Computed values

wurtzite GaAs [P6_3mc], +2.4% uniaxial strain along [0001] by Tersoff (force field) → lowest optical phonon at the zone centre (negative if imaginary) 90.67 cm⁻¹